crystal; functional; net change in energy since the start [eV]
Si: silicon with 2 Si and 1 Sn added, structure 1603b8; PBEsol; -1.48